monoclinic In2GaAl2P3Sb2 (Cm) / MACE-MPA-0 (machine-learned potential) / formation energy: -0.29 eV per atom
tetragonal NaLi3O2 (sodium lithium oxide) (P-4m2) / HSEsol / theoretical smallest direct gap: 5.442 eV
orthorhombic CaCoAuGe2 (calcium cobalt gold germanide) (F222) / HSE06 hybrid DFT / theoretical band gap: 0.00 eV
orthorhombic Cs2HgClBr3 (Immm), (100)-plane biaxial strain: -1% / DD-r²SCANH / theoretical band gap: 3.36 eV
cubic Mn3Si (manganese silicide) (Pm-3n) / DFT (PBEsol) / bulk modulus: 270 GPa
tetragonal NbCoNiSi2 (niobium cobalt nickel silicide) (I-4m2) / HSE06 hybrid DFT (remark: doubtful) / elastic constant C44: 103.9 GPa / Poisson's ratio (Hill average): 0.287 / longitudinal speed of sound in a polycrystal: 6.865 km/s / transverse speed of sound in a polycrystal: 3.752 km/s / elastic Debye temperature: 531.4 K
ZnIn2HfO6 (R3), on the lattice of ZnIn2GeO6 / HISS / theoretical smallest direct gap: 5.476 eV
SrClBr (R-3m) / DFT-LDA / volume: 28.8 Å³ per atom